| Compound | Symmetry | System | Theory | E_surf [J m-2] |
|---|---|---|---|---|
| Si3As4O12 | C2 | (20-3) surface | r2SCAN+rVV10 | 0.79 |